Calculated properties

[HSE06] InGaZnO4 (indium gallium zinc oxide) [P2/m, No. 10], W_In-Zn_Ga, Ga and Zn ordered in rows, charge +1, spin 1/2, on the In site with 6 O at a mean 2.19 Å, about C1 symmetry, nucleus: In with 6 O at 2.14 to 2.31 Å, 3.34 Å from the atom with the most spin, mean of 2 alike (remark: the isotropic part lacks core polarization): ¹¹⁵In HFC tensor principal value closest to zero = 332 MHz, intermediate-magnitude principal value of the ¹¹⁵In hyperfine tensor = 333 MHz, principal ¹¹⁵In hyperfine coupling constant of largest magnitude = 348 MHz
[HSE06] bixbyite diindium trioxide [Ia-3, No. 206], Co_In defect, charge -1, spin 3/2, on the In site with 6 O at a mean 2.19 Å, about C2 symmetry, nucleus: In with 6 O at 2.15 to 2.21 Å, 3.33 Å from the atom with the most spin, mean of 2 alike (remark: the isotropic part lacks core polarization): ¹¹⁵In HFC tensor principal value closest to zero = -6.26 MHz, intermediate-magnitude principal value of the ¹¹⁵In hyperfine tensor = -6.96 MHz, principal ¹¹⁵In hyperfine coupling constant of largest magnitude = -7.51 MHz